Relaxed structures from a DFT study of interstitial W in Ge4Se3S (P-1)

They can include metastable forms and reference structures, such as a clean host or a free molecule. Learned potentials proposed many of the starting structures, and made any amorphous part.

A periodic cell (Ge32S8Se24W, charge +6), relaxed in r2SCAN+rVV10 with forces of up to 0.33 eV/Å left:
65
Lattice="-11.7588 0.0165 -0.0215 3.5389 -2.9523 -10.8487 -3.7098 -11.5476 0.0072" pbc="T T T"
Ge -9.469 -10.271 -10.454
Ge -0.402 -13.337 -10.432
Ge -6.969 -7.674 -9.635
Ge -1.1 -7.711 -9.488
Ge 1.374 -4.803 -9.473
Ge -5.734 -13.384 -9.437
Ge -3.387 -10.487 -9.397
Se -9.479 -7.99 -9.352
Ge -4.538 -4.891 -9.368
Se -2.641 -13.8 -9.289
Se -8.525 -13.678 -9.318
Se -3.612 -7.937 -9.273
Se -1.137 -5.187 -9.271
Se -7.019 -5.125 -9.293
Se -5.904 -10.906 -9.244
Se -11.5 -11.192 -9.073
W -9.811 -12.529 -7.736
S -8.765 -10.674 -7.064
Se -6.523 -7.959 -7.083
S -9.938 -5.22 -7.122
S -3.09 -10.878 -6.994
Se -0.677 -7.994 -6.958
S -4.087 -5.063 -7.031
Se -1.807 -2.238 -6.977
Se -7.843 -2.381 -6.936
Ge -6.323 -10.464 -6.763
Ge -9.898 -7.638 -6.79
Ge -4.039 -7.48 -6.784
Ge -7.578 -4.979 -6.816
Ge -1.678 -4.773 -6.789
Ge -2.976 -13.314 -6.718
Ge -0.891 -10.399 -6.089
Ge -5.156 -1.829 -5.392
Ge -1.867 -6.981 -4.518
Ge -4.441 -9.794 -4.306
Ge -10.194 -9.618 -4.159
Ge -7.944 -6.831 -4.167
Ge -11.223 -4.018 -4.233
Ge -8.981 -1.289 -4.21
S -2.018 -9.424 -3.984
Se -4.36 -12.313 -3.928
Se -11.171 -6.565 -3.947
Se -5.365 -6.405 -3.905
Ge -5.15 -3.97 -3.918
Ge -3.041 -1.373 -3.914
S -7.834 -9.275 -3.847
S -8.847 -3.659 -3.805
Se -10.229 -12.209 -3.708
S -2.851 -3.692 -3.621
Se -10.768 -9.406 -1.682
Se -4.968 -9.237 -1.73
Se -2.482 -6.485 -1.709
Se -11.711 -3.666 -1.692
Se -9.423 -0.728 -1.748
Ge -13.255 -9.773 -1.6
Se -8.318 -6.468 -1.641
Se -5.895 -3.595 -1.619
Se -3.527 -0.638 -1.612
Ge -7.509 -9.603 -1.485
Ge -10.809 -6.861 -1.445
Ge -8.477 -3.927 -1.424
Ge -0.13 -1.184 -1.388
Ge -5.002 -6.693 -1.336
Ge -2.422 -3.988 -1.169
Ge -5.954 -1.111 -1.113

A periodic cell (Ge32S8Se24W, charge +5, atomic moments summing to 0.8 μB), relaxed in r2SCAN+rVV10 with forces of up to 0.12 eV/Å left:
65
Lattice="-11.7588 0.0165 -0.0215 3.5389 -2.9523 -10.8487 -3.7098 -11.5476 0.0072" pbc="T T T"
Ge -4.923 -4.479 -10.386
Ge -0.287 -13.246 -10.062
Ge -6.013 -13.477 -9.465
Ge -3.493 -10.523 -9.507
Ge -1.042 -7.641 -9.525
Ge -9.319 -10.647 -9.441
Ge -6.874 -7.545 -9.448
Ge 1.427 -4.775 -9.386
Se -2.647 -13.804 -9.301
Se -0.121 -10.836 -9.287
Se -3.563 -7.971 -9.274
Se -6.015 -10.911 -9.246
Se -9.371 -8.072 -9.217
Se -1.108 -5.126 -9.181
Se -8.577 -13.925 -8.993
Se -6.942 -4.972 -8.971
S -3.065 -10.866 -7.137
S -3.992 -5.199 -7.099
S -8.79 -10.9 -6.95
Se -6.487 -7.984 -7.008
Se -0.649 -8.013 -7.026
Se -1.8 -2.199 -7.012
Se -7.771 -2.123 -6.987
S -9.971 -5.225 -6.934
W -5.771 -3.722 -6.947
Ge -3.003 -13.269 -6.832
Ge -0.684 -10.537 -6.817
Ge -3.99 -7.65 -6.777
Ge -6.378 -10.52 -6.748
Ge -9.889 -7.686 -6.743
Ge -1.614 -4.71 -6.681
Ge -8.821 -12.917 -5.869
Ge -7.983 -4.794 -5.873
Ge -12.606 -12.8 -4.823
Ge -5.181 -4.177 -4.319
Ge -4.343 -9.757 -4.17
Ge -10.312 -9.472 -4.18
Ge -1.998 -7.016 -4.173
Ge 0.325 -4.061 -4.222
Ge -7.79 -6.857 -4.074
Ge -3.058 -1.254 -4.131
Se -10.247 -12.109 -3.974
S -8.962 -3.616 -4.022
Se -4.339 -12.319 -3.903
S -7.884 -9.188 -3.852
S -2.959 -3.621 -3.853
S -1.981 -9.434 -3.803
Se -5.294 -6.582 -3.83
Se -11.246 -6.546 -3.838
Se -5.92 -3.589 -2.006
Se -9.511 -0.685 -1.787
Se -3.609 -0.633 -1.765
Se -8.341 -6.423 -1.679
Se -11.75 -3.627 -1.703
Se -10.8 -9.382 -1.648
Se -4.929 -9.34 -1.611
Se -2.4 -6.499 -1.637
Ge -8.409 -3.917 -1.595
Ge -13.324 -9.695 -1.461
Ge -6.052 -1.105 -1.508
Ge -7.483 -9.618 -1.439
Ge -0.217 -1.134 -1.367
Ge -10.891 -6.835 -1.321
Ge -2.494 -4 -1.339
Ge -4.885 -6.786 -1.202

A periodic cell (Ge32S8Se24W, charge -4), relaxed in r2SCAN+rVV10 with forces of up to 0.24 eV/Å left:
65
Lattice="-11.7588 0.0165 -0.0215 3.5389 -2.9523 -10.8487 -3.7098 -11.5476 0.0072" pbc="T T T"
Ge -6.131 -13.199 -10.203
Ge 1.166 -4.605 -9.56
Ge -9.437 -10.587 -9.476
Ge -6.994 -7.736 -9.539
Ge -1.116 -7.465 -9.504
Ge -11.775 -13.439 -9.437
Ge -3.505 -10.424 -9.391
Ge -4.536 -4.756 -9.395
Se -8.478 -13.74 -9.293
Se -6.037 -10.804 -9.294
Se -3.633 -7.84 -9.323
Se -9.497 -8.05 -9.21
Se -7.077 -5.206 -9.191
Se -1.277 -4.961 -9.088
Se -2.527 -13.738 -8.998
Se -0.108 -10.939 -9.004
S -8.755 -11.047 -7.14
S -3.649 -10.23 -6.971
Se -6.495 -8.059 -7.002
Se -0.693 -7.958 -7.013
S -9.867 -5.175 -7.032
S -4.274 -4.892 -7.024
Se -7.467 -2.366 -6.974
Ge -3.934 -7.783 -6.75
Se -1.737 -2.138 -6.832
Ge -4.926 -2.02 -6.796
Ge -6.138 -10.602 -6.735
Ge -9.982 -7.594 -6.716
Ge -7.37 -4.855 -6.682
Ge -12.158 -10.591 -6.455
Ge -1.928 -4.632 -6.533
Ge 0.916 -1.911 -6.406
W -2.384 -11.349 -5.303
Ge -9.951 -10.118 -5.32
Ge -10.94 -4.089 -5.141
Ge -2.888 -1.295 -4.606
Ge -1.944 -7.08 -4.195
Ge -7.831 -7.126 -4.096
Ge -5.448 -3.945 -4.123
Ge -8.878 -1.135 -4.068
S -8.834 -3.552 -3.992
Se -10.124 -12.37 -3.947
Ge -4.598 -9.576 -3.884
Se -11.255 -6.917 -3.876
S -3.054 -3.656 -3.847
Se -4.295 -12.074 -3.68
S -2.153 -9.483 -3.657
S -7.561 -9.411 -3.661
Se -5.36 -6.468 -3.74
Se -11.843 -3.565 -1.752
Se -8.39 -6.482 -1.65
Se -10.749 -9.461 -1.575
Se -2.438 -6.481 -1.62
Ge -8.592 -3.951 -1.586
Se -6.014 -3.555 -1.63
Se -3.489 -0.701 -1.582
Se -9.411 -0.763 -1.482
Ge -10.923 -6.916 -1.423
Ge -2.517 -3.921 -1.45
Ge -5.959 -1.008 -1.42
Ge -13.268 -9.794 -1.278
Ge -7.375 -9.714 -1.347
Se -4.874 -9.261 -1.299
Ge -4.932 -6.728 -1.22
Ge -0.13 -1.172 -1.167

A periodic cell (Ge32S8Se24W, charge -3, atomic moments summing to 0.8 μB), relaxed in r2SCAN+rVV10 with forces of up to 0.12 eV/Å left:
65
Lattice="-11.7588 0.0165 -0.0215 3.5389 -2.9523 -10.8487 -3.7098 -11.5476 0.0072" pbc="T T T"
Ge -6.129 -13.187 -10.206
Ge 1.133 -4.581 -9.594
Ge -9.413 -10.564 -9.462
Ge -6.999 -7.717 -9.549
Ge -1.115 -7.499 -9.509
Ge -11.78 -13.44 -9.433
Ge -3.51 -10.411 -9.393
Ge -4.546 -4.747 -9.398
Se -8.49 -13.729 -9.295
Se -6.043 -10.796 -9.298
Se -3.636 -7.831 -9.331
Se -9.5 -8.03 -9.202
Se -7.085 -5.192 -9.187
Se -1.281 -4.993 -9.087
Se -0.099 -10.943 -8.998
Se -2.542 -13.708 -8.928
S -8.758 -11.03 -7.125
S -3.663 -10.227 -6.979
Se -6.503 -8.049 -7.005
Se -0.687 -7.985 -7.003
S -9.892 -5.155 -7.022
S -4.25 -4.932 -7.029
Se -7.495 -2.342 -6.973
Se -1.752 -2.154 -6.857
Ge -3.959 -7.735 -6.764
Ge -4.965 -1.984 -6.8
Ge -6.147 -10.588 -6.738
Ge -9.974 -7.572 -6.702
Ge -7.421 -4.846 -6.671
Ge -12.119 -10.573 -6.494
Ge -1.919 -4.66 -6.539
Ge 0.839 -1.945 -6.414
W -2.386 -11.332 -5.317
Ge -9.939 -10.101 -5.277
Ge -10.957 -4.105 -5.071
Ge -2.901 -1.33 -4.655
Ge -1.948 -7.028 -4.176
Ge -7.82 -7.14 -4.102
Ge -5.441 -3.967 -4.128
Ge -8.85 -1.118 -4.059
S -8.835 -3.521 -3.986
Se -10.101 -12.358 -3.94
Ge -4.585 -9.632 -3.911
Se -11.26 -6.917 -3.877
S -3.048 -3.676 -3.86
Se -4.297 -12.139 -3.709
S -2.15 -9.455 -3.659
S -7.569 -9.432 -3.658
Se -5.351 -6.491 -3.744
Se -8.391 -6.471 -1.666
Se -11.828 -3.592 -1.749
Se -10.736 -9.452 -1.583
Se -2.439 -6.485 -1.611
Ge -8.57 -3.943 -1.573
Se -5.994 -3.569 -1.634
Ge -2.511 -3.922 -1.458
Se -9.386 -0.753 -1.516
Se -3.463 -0.703 -1.539
Ge -10.916 -6.9 -1.421
Ge -5.935 -1.026 -1.4
Ge -13.236 -9.778 -1.28
Ge -7.365 -9.718 -1.338
Se -4.866 -9.295 -1.289
Ge -4.934 -6.759 -1.222
Ge -0.112 -1.201 -1.185

A periodic cell (Ge32S8Se24W, charge +5, atomic moments summing to 0.8 μB), relaxed in r2SCAN+rVV10 with forces of up to 0.11 eV/Å left:
65
Lattice="-11.7588 0.0165 -0.0215 3.5389 -2.9523 -10.8487 -3.7098 -11.5476 0.0072" pbc="T T T"
Ge -0.371 -13.316 -10.362
Ge -9.502 -10.28 -10.383
Ge -6.966 -7.656 -9.643
Ge -1.096 -7.711 -9.481
Ge 1.363 -4.8 -9.478
Se -8.505 -13.701 -9.377
Ge -5.803 -13.387 -9.441
Ge -3.376 -10.512 -9.383
Se -9.486 -7.96 -9.361
Ge -4.534 -4.814 -9.372
Se -2.63 -13.797 -9.285
Se -3.6 -7.964 -9.262
Se -1.15 -5.181 -9.263
Se -7.023 -5.115 -9.296
Se -5.898 -10.9 -9.235
Se -11.567 -11.136 -9.049
W -9.815 -12.519 -7.756
S -8.746 -10.648 -7.154
Se -6.518 -7.959 -7.088
S -9.94 -5.218 -7.125
S -3.083 -10.888 -6.98
S -4.088 -5.071 -7.031
Se -7.843 -2.387 -6.952
Se -1.811 -2.232 -6.98
Se -0.675 -7.974 -6.949
Ge -6.329 -10.463 -6.753
Ge -9.892 -7.634 -6.8
Ge -4.034 -7.487 -6.779
Ge -7.579 -4.972 -6.821
Ge -1.689 -4.764 -6.773
Ge -2.972 -13.325 -6.722
Ge -0.866 -10.393 -6.131
Ge -5.188 -1.826 -5.454
Ge -1.881 -6.991 -4.462
Ge -4.395 -9.794 -4.29
Ge -10.187 -9.625 -4.17
Ge -7.937 -6.85 -4.162
Ge -11.239 -4.015 -4.227
Ge -9.001 -1.288 -4.221
S -1.984 -9.43 -3.966
Ge -5.186 -3.983 -3.953
Ge -3.037 -1.348 -3.965
Se -4.328 -12.312 -3.906
Se -11.181 -6.557 -3.926
Se -5.372 -6.44 -3.879
S -7.826 -9.287 -3.843
S -8.865 -3.652 -3.806
Se -10.233 -12.217 -3.731
S -2.877 -3.686 -3.656
Se -10.739 -9.412 -1.691
Se -4.942 -9.261 -1.714
Se -2.483 -6.487 -1.698
Se -11.732 -3.658 -1.694
Se -9.402 -0.744 -1.738
Se -8.321 -6.469 -1.641
Se -5.899 -3.604 -1.625
Se -3.522 -0.655 -1.625
Ge -13.219 -9.793 -1.546
Ge -7.488 -9.631 -1.471
Ge -10.81 -6.87 -1.422
Ge -8.474 -3.928 -1.419
Ge -0.117 -1.171 -1.37
Ge -4.997 -6.721 -1.322
Ge -2.455 -3.974 -1.22
Ge -5.945 -1.123 -1.121

A periodic cell (Ge32S8Se24W, charge +4), relaxed in r2SCAN+rVV10 with forces of up to 0.11 eV/Å left:
65
Lattice="-11.7588 0.0165 -0.0215 3.5389 -2.9523 -10.8487 -3.7098 -11.5476 0.0072" pbc="T T T"
Ge -9.51 -10.261 -10.304
Ge -0.325 -13.323 -10.14
Ge -6.969 -7.675 -9.612
Ge -1.107 -7.678 -9.488
Ge 1.349 -4.78 -9.462
Se -8.455 -13.753 -9.41
Ge -5.796 -13.378 -9.443
Ge -3.386 -10.496 -9.376
Se -9.505 -7.918 -9.367
Se -3.617 -7.945 -9.251
Se -6.998 -5.149 -9.264
Ge -4.511 -4.859 -9.346
Se -2.648 -13.774 -9.231
Se -5.895 -10.892 -9.222
Se -1.158 -5.149 -9.237
Se 0.129 -11.072 -8.93
W -9.808 -12.537 -7.842
S -8.721 -10.642 -7.306
Se -6.529 -7.97 -7.062
S -9.932 -5.223 -7.109
Se -7.851 -2.41 -7.068
S -3.1 -10.848 -6.974
Se -0.697 -7.93 -6.96
S -4.087 -5.083 -6.998
Se -1.827 -2.21 -6.97
Ge -9.91 -7.64 -6.812
Ge -7.575 -4.977 -6.786
Ge -3.001 -13.284 -6.673
Ge -6.357 -10.481 -6.721
Ge -4.03 -7.506 -6.745
Ge -1.685 -4.752 -6.726
Ge -0.854 -10.354 -6.214
Ge -5.224 -1.758 -5.568
Ge -1.951 -6.947 -4.292
Ge -4.364 -9.775 -4.202
Ge -10.203 -9.618 -4.169
Ge -7.913 -6.906 -4.153
Ge -11.293 -3.971 -4.197
Ge -9.085 -1.233 -4.202
Ge -5.326 -4.017 -4.076
Ge -3.025 -1.257 -4.079
Se -4.229 -12.293 -3.853
S -1.969 -9.382 -3.908
Se -11.236 -6.514 -3.886
Se -10.265 -12.204 -3.791
S -7.837 -9.326 -3.835
Se -5.392 -6.555 -3.829
S -8.915 -3.602 -3.82
S -2.981 -3.633 -3.749
Se -10.73 -9.39 -1.684
Se -2.522 -6.454 -1.667
Se -11.797 -3.617 -1.686
Se -5.923 -3.622 -1.651
Se -9.38 -0.717 -1.699
Se -4.913 -9.326 -1.64
Se -8.349 -6.459 -1.642
Se -3.515 -0.684 -1.65
Ge -13.209 -9.766 -1.51
Ge -7.458 -9.687 -1.452
Ge -10.825 -6.855 -1.4
Ge -8.479 -3.914 -1.435
Ge -0.114 -1.129 -1.35
Ge -5.037 -6.782 -1.313
Ge -2.553 -3.902 -1.341
Ge -5.948 -1.14 -1.201

A periodic cell (Ge32S8Se24W), relaxed in r2SCAN+rVV10 with forces of up to 0.16 eV/Å left:
65
Lattice="-11.7588 0.0165 -0.0215 3.5389 -2.9523 -10.8487 -3.7098 -11.5476 0.0072" pbc="T T T"
Ge -1.327 -7.578 -9.686
Ge -5.86 -13.475 -9.481
Ge -3.363 -10.461 -9.47
Ge -7.019 -7.635 -9.525
Ge 1.238 -4.789 -9.467
Ge -11.685 -13.506 -9.447
Ge -9.28 -10.561 -9.411
Se -9.514 -8.043 -9.42
Se -5.869 -10.902 -9.272
Ge -4.532 -4.775 -9.273
Se -2.46 -13.813 -9.189
Se 0.002 -10.965 -9.236
Se -3.714 -7.997 -9.167
Se -7.081 -5.131 -9.188
Se -1.296 -5.071 -9.193
Se -8.363 -13.753 -9.088
S -2.93 -10.893 -7.076
Se -0.781 -7.975 -7.132
S -10.065 -5.216 -7.124
Ge -10.117 -7.601 -6.998
Se -1.713 -2.156 -6.988
S -8.76 -10.799 -6.95
Se -6.672 -8.002 -6.943
S -4.135 -4.993 -6.888
Se -7.646 -2.289 -6.941
Ge -0.573 -10.511 -6.772
Ge -2.898 -13.282 -6.69
Ge -6.375 -10.538 -6.742
Ge -7.664 -4.878 -6.698
Ge -1.74 -4.698 -6.654
Ge -5.148 -1.796 -6.509
Ge -4.21 -7.371 -5.945
W -8.653 -8.793 -5.484
Ge -1.795 -7.132 -4.253
Ge -5.332 -3.953 -4.203
Ge -6.901 -12.586 -4.052
Ge -4.744 -9.664 -4.094
Ge -8.907 -6.878 -4.087
Ge 0.417 -3.753 -4.056
Ge -9.063 -1.128 -4.077
Ge -10.464 -9.647 -4.03
S -7.127 -9.826 -3.88
S -12.945 -9.417 -3.897
Se -5.471 -6.448 -3.891
Se -10.299 -12.185 -3.81
Se -4.376 -12.171 -3.847
S -2.988 -3.592 -3.827
S -8.966 -3.521 -3.745
Se -11.223 -6.215 -3.541
Se -2.298 -6.548 -1.769
Se -8.262 -6.467 -1.677
Se -5.967 -3.566 -1.688
Se -4.664 -9.343 -1.581
Se -11.885 -3.414 -1.611
Se -9.463 -0.648 -1.582
Se -10.506 -9.392 -1.535
Ge -2.62 -3.971 -1.512
Se -3.553 -0.755 -1.527
Ge -13.081 -9.655 -1.449
Ge -7.23 -9.718 -1.438
Ge -4.765 -6.812 -1.447
Ge -8.454 -3.918 -1.361
Ge -6.078 -1.055 -1.29
Ge -0.236 -0.906 -1.324
Ge -10.624 -6.9 -0.903

A periodic cell (Ge32S8Se24W, atomic moments summing to 1.6 μB), relaxed in r2SCAN+rVV10 with forces of up to 0.12 eV/Å left:
65
Lattice="-11.7588 0.0165 -0.0215 3.5389 -2.9523 -10.8487 -3.7098 -11.5476 0.0072" pbc="T T T"
Ge -1.307 -7.585 -9.678
Ge -5.853 -13.441 -9.471
Ge -9.298 -10.587 -9.471
Ge -3.415 -10.456 -9.476
Ge -6.984 -7.655 -9.532
Ge 1.249 -4.801 -9.46
Ge -11.693 -13.521 -9.44
Se -9.498 -8.054 -9.392
Se -5.909 -10.884 -9.257
Ge -4.531 -4.804 -9.292
Se -2.459 -13.835 -9.159
Se -0.022 -10.979 -9.242
Se -3.694 -7.989 -9.16
Se -7.065 -5.16 -9.186
Se -1.275 -5.078 -9.188
Se -8.368 -13.768 -9.133
S -2.944 -10.886 -7.078
Se -0.749 -8 -7.136
S -10.029 -5.242 -7.091
S -8.811 -10.852 -7.026
Ge -10.1 -7.6 -6.999
Se -1.729 -2.158 -6.976
Se -6.662 -8.017 -6.944
S -4.133 -4.99 -6.899
Se -7.651 -2.283 -6.935
Ge -0.585 -10.544 -6.77
Ge -2.922 -13.264 -6.659
Ge -6.433 -10.536 -6.685
Ge -1.741 -4.697 -6.654
Ge -7.643 -4.878 -6.647
Ge -5.15 -1.821 -6.599
Ge -4.21 -7.367 -5.961
W -8.623 -8.901 -5.442
Ge -8.617 -6.661 -4.294
Ge -1.78 -7.09 -4.216
Ge -5.378 -3.923 -4.196
Ge -4.78 -9.675 -4.07
Ge 0.419 -3.794 -4.069
Ge -9.073 -1.104 -4.056
Ge -6.874 -12.638 -4.041
Ge -10.494 -9.612 -3.98
S -12.946 -9.401 -3.874
Se -5.486 -6.43 -3.907
Se -10.306 -12.155 -3.795
Se -4.369 -12.167 -3.817
S -7.158 -9.739 -3.779
S -3.016 -3.569 -3.823
Se -11.196 -6.262 -3.677
S -8.974 -3.483 -3.739
Se -8.252 -6.492 -1.754
Se -2.355 -6.518 -1.761
Se -5.97 -3.564 -1.685
Se -4.675 -9.334 -1.564
Se -11.881 -3.445 -1.622
Se -9.459 -0.632 -1.562
Se -10.502 -9.371 -1.509
Ge -2.621 -3.954 -1.489
Se -3.547 -0.772 -1.518
Ge -13.077 -9.648 -1.41
Ge -4.825 -6.803 -1.431
Ge -8.454 -3.958 -1.374
Ge -7.243 -9.75 -1.324
Ge -6.083 -1.055 -1.29
Ge -0.223 -0.939 -1.293
Ge -10.643 -6.855 -1.073

A periodic cell (Ge32S8Se24W, charge -1, atomic moments summing to 0.7 μB), relaxed in r2SCAN+rVV10 with forces of up to 0.15 eV/Å left:
65
Lattice="-11.7588 0.0165 -0.0215 3.5389 -2.9523 -10.8487 -3.7098 -11.5476 0.0072" pbc="T T T"
Ge -1.098 -7.735 -9.554
Ge -11.725 -13.443 -9.512
Ge -5.955 -13.437 -9.463
Ge -6.979 -7.564 -9.462
Ge -3.477 -10.59 -9.419
Ge -9.326 -10.461 -9.385
Ge 1.315 -4.836 -9.406
Se -2.486 -13.802 -9.266
Se -1.241 -5.196 -9.297
Ge -4.527 -4.755 -9.294
Se -0.072 -10.905 -9.176
Se -3.61 -8.053 -9.216
Se -5.99 -10.941 -9.085
Se -9.48 -7.934 -9.139
Se -7.034 -5.034 -9.107
Se -8.376 -13.779 -8.834
S -2.97 -10.941 -7.062
S -8.933 -10.814 -6.952
Se -0.743 -8.023 -7.022
S -3.942 -5.255 -6.996
S -10.457 -5.011 -7.036
Se -1.49 -2.394 -7.034
Se -7.667 -2.228 -6.973
Se -6.594 -7.794 -6.946
Ge -2.716 -13.351 -6.747
Ge -12.366 -10.531 -6.701
Ge -4.048 -7.647 -6.69
Ge -1.242 -4.978 -6.717
Ge -6.565 -10.457 -6.612
Ge -10.046 -7.354 -6.632
Ge -7.569 -4.863 -6.577
Ge -9.02 -13.166 -6.392
Ge -5.419 -4.315 -5.27
Ge -6.379 -12.685 -5.118
Ge -8.989 -1.177 -4.172
Ge -10.24 -9.705 -4.131
Ge -4.338 -9.669 -4.127
Ge -7.905 -6.949 -4.107
W -4.592 -2.277 -4.112
Ge -2.177 -6.727 -4.003
Ge 0.28 -3.836 -3.997
Se -4.237 -12.233 -3.895
Se -5.403 -6.512 -3.866
S -8.933 -3.559 -3.852
S -7.857 -9.381 -3.815
S -2.004 -9.278 -3.785
Se -11.383 -6.369 -3.809
S -2.686 -3.866 -3.68
Se -10.23 -12.209 -3.558
Se -5.773 -3.465 -1.951
Se -3.645 -0.842 -1.885
Se -9.482 -0.626 -1.664
Se -4.924 -9.369 -1.637
Se -10.814 -9.279 -1.635
Se -8.342 -6.415 -1.633
Ge -8.33 -3.827 -1.571
Ge -7.431 -9.863 -1.493
Ge -13.356 -9.623 -1.476
Se -2.446 -6.545 -1.467
Se -11.704 -3.561 -1.509
Ge -2.544 -3.942 -1.375
Ge -4.967 -6.804 -1.316
Ge -10.858 -6.742 -1.337
Ge -0.211 -1.052 -1.326
Ge -5.969 -1.154 -0.96

A periodic cell (Ge32S8Se24W, charge -1, atomic moments summing to 0.8 μB), relaxed in r2SCAN+rVV10 with forces of up to 0.11 eV/Å left:
65
Lattice="-11.7588 0.0165 -0.0215 3.5389 -2.9523 -10.8487 -3.7098 -11.5476 0.0072" pbc="T T T"
Ge -5.963 -13.421 -9.565
Ge -6.982 -7.633 -9.646
Ge -1.267 -7.644 -9.607
Ge -11.689 -13.531 -9.456
Ge -9.303 -10.662 -9.46
Ge -3.45 -10.462 -9.507
Se -9.475 -8.11 -9.49
Ge 1.251 -4.827 -9.512
Se -5.969 -10.857 -9.294
Ge -4.553 -4.74 -9.33
Se -2.472 -13.865 -9.202
Se -0.023 -11.006 -9.182
Se -7.088 -5.131 -9.24
Se -1.274 -5.121 -9.231
Se -3.665 -8.011 -9.112
Se -8.405 -13.762 -9.04
S -10.039 -5.286 -7.163
S -2.956 -10.928 -7.1
Se -0.699 -8.01 -7.079
Ge -10.006 -7.666 -7.084
Se -1.742 -2.163 -7.066
S -8.791 -10.829 -6.978
Se -6.612 -7.97 -7.046
S -4.118 -5.021 -6.928
Se -7.718 -2.349 -6.935
Ge -2.941 -13.316 -6.709
Ge -6.342 -10.574 -6.739
Ge -12.366 -10.524 -6.71
Ge -7.674 -4.933 -6.706
Ge -1.73 -4.694 -6.704
Ge -5.289 -1.772 -6.265
Ge -4.193 -7.351 -6.018
W -8.468 -8.894 -5.584
Ge -10.579 -9.495 -4.29
Ge -8.796 -6.777 -4.327
Ge -5.358 -3.968 -4.207
Ge -6.882 -12.565 -4.06
Ge -4.583 -9.664 -4.059
Ge -2.084 -7.045 -4.143
Ge 0.387 -3.858 -4.142
Ge -9.043 -1.125 -4.144
Se -10.259 -12.192 -3.924
Se -4.358 -12.201 -3.855
S -7.143 -9.842 -3.886
Se -5.521 -6.47 -3.94
S -1.874 -9.359 -3.8
Se -11.303 -6.385 -3.811
S -3.02 -3.597 -3.833
S -9.01 -3.531 -3.795
Se -8.319 -6.529 -1.756
Se -10.632 -9.361 -1.712
Se -2.447 -6.493 -1.698
Se -5.99 -3.6 -1.729
Se -11.895 -3.514 -1.682
Se -3.573 -0.752 -1.558
Se -9.432 -0.645 -1.646
Ge -7.368 -9.705 -1.489
Ge -13.195 -9.635 -1.465
Se -4.796 -9.335 -1.545
Ge -2.663 -3.926 -1.499
Ge -4.934 -6.811 -1.442
Ge -8.486 -3.991 -1.431
Ge -6.094 -1.077 -1.413
Ge -0.185 -0.999 -1.354
Ge -10.762 -6.883 -1.228

A periodic cell (Ge32S8Se24W, charge -1, atomic moments summing to 2.2 μB), relaxed in r2SCAN+rVV10 with forces of up to 0.11 eV/Å left:
65
Lattice="-11.7588 0.0165 -0.0215 3.5389 -2.9523 -10.8487 -3.7098 -11.5476 0.0072" pbc="T T T"
Ge -5.957 -13.455 -9.594
Ge -11.681 -13.441 -9.457
Ge -1.12 -7.719 -9.55
Ge -6.984 -7.552 -9.467
Ge -3.471 -10.603 -9.413
Ge -4.522 -4.757 -9.375
Ge 1.301 -4.837 -9.396
Se -2.454 -13.804 -9.253
Ge -9.301 -10.462 -9.324
Se -1.258 -5.184 -9.273
Se -0.05 -10.906 -9.167
Se -3.624 -8.062 -9.213
Se -8.351 -13.811 -9.113
Se -5.984 -10.953 -9.111
Se -9.482 -7.924 -9.148
Se -7.031 -5.023 -9.124
S -2.959 -10.949 -7.057
Se -1.516 -2.382 -7.064
Se -0.738 -8.032 -7.018
Se -6.592 -7.785 -6.952
S -3.971 -5.208 -7.006
S -10.473 -5.016 -7.024
S -8.927 -10.749 -6.91
Se -7.632 -2.214 -6.919
Ge -2.715 -13.359 -6.747
Ge -12.355 -10.535 -6.705
Ge -6.547 -10.456 -6.653
Ge -4.056 -7.608 -6.695
Ge -1.271 -4.944 -6.686
Ge -10.044 -7.361 -6.648
Ge -7.579 -4.848 -6.604
Ge -8.901 -13.178 -6.443
Ge -5.441 -4.352 -5.275
Ge -6.371 -12.695 -5.171
Ge -9.003 -1.184 -4.179
Ge -10.243 -9.691 -4.135
Ge -4.344 -9.672 -4.137
Ge -7.933 -6.952 -4.115
Ge -2.115 -6.828 -4.008
Ge 0.338 -3.877 -4.014
W -4.596 -2.298 -4.028
Se -4.258 -12.222 -3.899
Se -5.425 -6.512 -3.896
S -7.868 -9.375 -3.805
S -1.993 -9.301 -3.759
Se -11.345 -6.404 -3.778
S -8.94 -3.571 -3.828
S -2.748 -3.787 -3.655
Se -10.254 -12.198 -3.54
Se -5.828 -3.473 -1.894
Se -3.651 -0.815 -1.824
Se -9.503 -0.639 -1.667
Se -10.784 -9.302 -1.618
Se -4.922 -9.342 -1.643
Se -8.336 -6.421 -1.62
Ge -7.431 -9.827 -1.47
Se -2.461 -6.537 -1.487
Ge -8.354 -3.838 -1.515
Se -11.746 -3.554 -1.528
Ge -13.317 -9.655 -1.42
Ge -10.838 -6.775 -1.288
Ge -4.979 -6.775 -1.332
Ge -2.556 -3.958 -1.331
Ge -0.239 -1.05 -1.327
Ge -5.989 -1.134 -0.946
